1. NH4MoO3(IO3) (space group Pna2_1): r²SCAN+U 2p orbital population per N atom (occupied states) 4.2, VBM-referenced center of mass of the occupied N 2p partial DOS -6.98 eV, 1s orbital population per H atom (occupied states) 0.4, VBM-referenced center of mass of the occupied H 1s partial DOS -7.00 eV, 4d orbital population per Mo atom (occupied states) 3.3, VBM-referenced center of mass of the occupied Mo 4d partial DOS -3.80 eV
2. TaNiPtZn (space group F-43m): r²SCAN plasma frequency ω_p 4.19 eV, r.m.s. Fermi speed 3.61 ×10⁵ m/s, electrical resistivity times electron MFP 10.6 ×10⁻¹⁶ Ω m²
3. ZnMn2F6 (space group P4_2/mnm): r²SCAN+U Pugh's ductility index (B/G) 3.22, longitudinal wave velocity 5.84 km/s, transverse sound velocity 2.74 km/s, Debye velocity 3.08 km/s, Debye temperature θ_D 394 K, κ_L,min 1.2 W/mK
4. Ba7Sr5W4N16 (space group P2_1): r²SCAN formation energy per atom -1.18 eV/atom